{"compound": "scandium trialuminide (Al3Sc)", "space_group": "#221", "system": "randomly distributed substitutional Ti on Sc sites, 2.9 defects per 100 lattice sites, i.e. 12% of the Sc sublattice, static lattice, directionally averaged", "method": "r2SCAN + Kubo-Greenwood on PBEsol geometries", "remark": "over 15% unsure, as the sampled cells differ; the extrapolation to zero broadening is over 20% unsure", "ρ_0 [micro-ohm cm]": 6.6, "specific residual resistivity of the defects ρ_0/c [μΩ cm per % of sites]": 2.3}
{"compound": "YAl", "space_group": "#63", "system": "Y lattice sites left vacant at random, 6.2 defects per 100 lattice sites, i.e. 12% of the Y sublattice, static lattice, directionally averaged", "method": "PBEsol + Kubo-Greenwood", "remark": "even the perfect host changes shape in PBEsol, so it may not keep this structure; the lattice partly rebuilt itself on relaxing; a cell changed shape, which a film might not allow", "ρ_0 [micro-ohm cm]": 161, "specific residual resistivity of the defects ρ_0/c [μΩ cm per % of sites]": 26}
{"compound": "Co50Ta50 with an amorphous structure", "system": "melt-quench structure, FM start, frozen ions, spin-up and spin-down conductivities added", "method": "PBEsol + Kubo-Greenwood", "remark": "this method missed its lab check on glasses; spin mixing could raise it; a learned potential made the glass", "ρ_res [micro-ohm cm]": 143}
{"compound": "nickel monosilicide (NiSi)", "space_group": "#62", "system": "randomly distributed substitutional Ru on Ni sites, 3.1 defects per 100 lattice sites, i.e. 6% of the Ni sublattice, static lattice, directionally averaged", "method": "PBEsol + Kubo-Greenwood", "ρ_0 [micro-ohm cm]": 30.6, "specific residual resistivity of the defects ρ_0/c [μΩ cm per % of sites]": 9.8}
{"compound": "tungsten (W)", "space_group": "#229", "system": "randomly distributed substitutional Sn on W sites, 3.0 defects per 100 lattice sites, static lattice, directionally averaged", "method": "r2SCAN + Kubo-Greenwood on PBEsol geometries", "remark": "spin-orbit coupling, which is left out, would probably raise it", "ρ_0 [micro-ohm cm]": 32.0, "specific residual resistivity of the defects ρ_0/c [μΩ cm per % of sites]": 11}
{"compound": "titanium disilicide (TiSi2)", "space_group": "#70", "system": "randomly distributed substitutional V on Ti sites, 2.9 defects per 100 lattice sites, i.e. 9% of the Ti sublattice, static lattice, directionally averaged", "method": "LDA + Kubo-Greenwood on PBEsol geometries", "remark": "the extrapolation to zero broadening is over 20% unsure; may be somewhat high, as the method gives the perfect crystal a resistivity too", "ρ_0 [micro-ohm cm]": 8.5, "specific residual resistivity of the defects ρ_0/c [μΩ cm per % of sites]": 3.0}
{"compound": "rhodium aluminide (RhAl)", "space_group": "#221", "system": "randomly distributed substitutional Ti on Al sites, 6.1 defects per 100 lattice sites, i.e. 12% of the Al sublattice, static lattice, directionally averaged", "method": "PBEsol + Kubo-Greenwood", "remark": "the extrapolation to zero broadening is over 20% unsure", "ρ_0 [micro-ohm cm]": 75.5, "specific residual resistivity of the defects ρ_0/c [μΩ cm per % of sites]": 12}
{"compound": "aluminum (Al)", "space_group": "#225", "system": "randomly distributed substitutional Mg on Al sites, 5.8 defects per 100 lattice sites, static lattice, directionally averaged", "method": "r2SCAN + Kubo-Greenwood on PBEsol geometries", "ρ_0 [micro-ohm cm]": 2.4, "specific residual resistivity of the defects ρ_0/c [μΩ cm per % of sites]": 0.42}
{"compound": "iridium (Ir)", "space_group": "#225", "system": "randomly distributed substitutional Sb on Ir sites, 12.0 defects per 100 lattice sites, static lattice, directionally averaged", "method": "PBEsol + Kubo-Greenwood", "ρ_0 [micro-ohm cm]": 57.7, "specific residual resistivity of the defects ρ_0/c [μΩ cm per % of sites]": 4.8}
{"compound": "CuAl2", "space_group": "I4/mcm", "system": "randomly placed Sn atoms on Al sites, 6.2 per 100 lattice sites, or 9% of the Al sites, atoms at rest, averaged over directions", "method": "LDA + Kubo-Greenwood on PBEsol geometries", "remark": "may be somewhat high, as the method gives the perfect crystal a resistivity too", "ρ_0 [micro-ohm cm]": 3.5, "specific residual resistivity of the defects ρ_0/c [μΩ cm per % of sites]": 0.57}
{"compound": "Ta", "space_group": "Im-3m", "system": "randomly placed Mg atoms on Ta sites, 12.0 per 100 lattice sites, atoms at rest, averaged over directions", "method": "PBEsol + Kubo-Greenwood", "ρ_0 [micro-ohm cm]": 57.1, "specific residual resistivity of the defects ρ_0/c [μΩ cm per % of sites]": 4.8}
{"compound": "NiAl", "space_group": "Pm-3m", "system": "randomly placed Zn atoms on Al sites, 25.0 per 100 lattice sites, or 50% of the Al sites, atoms at rest, averaged over directions", "method": "LDA + Kubo-Greenwood on PBEsol geometries", "ρ_0 [micro-ohm cm]": 5.3, "specific residual resistivity of the defects ρ_0/c [μΩ cm per % of sites]": 0.21}
{"compound": "OsSi", "space_group": "Pm-3m", "system": "randomly placed Os atoms on Si sites, 6.1 per 100 lattice sites, or 12% of the Si sites, begun with parallel moments, atoms at rest, averaged over directions, two spin channels in parallel", "method": "PBEsol + Kubo-Greenwood", "remark": "spin mixing could raise it; spin-orbit coupling, which is left out, would probably raise it; relaxed without spin", "ρ_0 [micro-ohm cm]": 155, "specific residual resistivity of the defects ρ_0/c [μΩ cm per % of sites]": 25}
{"compound": "zirconium nitride (ZrN)", "space_group": "#225", "system": "randomly distributed substitutional W on Zr sites, 2.9 defects per 100 lattice sites, i.e. 6% of the Zr sublattice, static lattice, directionally averaged", "method": "LDA + Kubo-Greenwood on PBEsol geometries", "ρ_0 [micro-ohm cm]": 18.4, "specific residual resistivity of the defects ρ_0/c [μΩ cm per % of sites]": 6.4}
{"compound": "RuAl", "space_group": "Pm-3m", "system": "randomly placed Ru atoms on Al sites, 6.1 per 100 lattice sites, or 12% of the Al sites, begun with parallel moments, atoms at rest, averaged over directions, two spin channels in parallel", "method": "r2SCAN + Kubo-Greenwood on PBEsol geometries", "remark": "spin mixing could raise it; some moments ended antiparallel, which may not be the lowest order; this functional tends to overestimate metals' moments", "ρ_0 [micro-ohm cm]": 45.5, "specific residual resistivity of the defects ρ_0/c [μΩ cm per % of sites]": 7.4}
{"compound": "rhodium (Rh)", "space_group": "#225", "system": "randomly distributed substitutional Zn on Rh sites, 12.0 defects per 100 lattice sites, static lattice, directionally averaged", "method": "PBEsol + Kubo-Greenwood", "ρ_0 [micro-ohm cm]": 37.2, "specific residual resistivity of the defects ρ_0/c [μΩ cm per % of sites]": 3.1}
{"compound": "cobalt aluminide (CoAl)", "space_group": "#221", "system": "randomly distributed O interstitials, concentration of 6.1 per 100 lattice sites, magnetic moments initialized parallel, no lattice vibrations, isotropic average, spin-up and spin-down channels conducting in parallel", "method": "r2SCAN + Kubo-Greenwood on PBEsol geometries", "remark": "not checked against measurements; spin mixing could raise it; some moments ended antiparallel, which may not be the lowest order; the interstitials may not be on their most stable site; another site could change it twofold or more; not fully relaxed; this functional tends to overestimate metals' moments", "ρ_0 [micro-ohm cm]": 141, "specific residual resistivity of the defects ρ_0/c [μΩ cm per % of sites]": 23}
{"compound": "Co65Mo35 with an amorphous structure", "system": "melt-quench structure, FM start, frozen ions, spin-up and spin-down conductivities added", "method": "LDA + Kubo-Greenwood on PBEsol geometries", "remark": "the same calculation in PBEsol missed its lab check on glasses; spin mixing could raise it; a learned potential made the glass", "ρ_res [micro-ohm cm]": 105}